Computed values

Compound & Space group & System & Theory & Surface energy [J/m2] \\
\hline
Mg$_3$Y$_2$Sc & #123 & (110) surface, thickness t = 5.2 Å & PET-OMAD-S (machine-learned potential) & 0.9 \\